C₁₈H₂₄O₂ (space group P1̄) by r²SCAN+rVV10 -> formation energy -0.17 eV/atom
IrFeTiHf (space group F4̄3m) by r2SCAN -> formation energy -0.63 eV/atom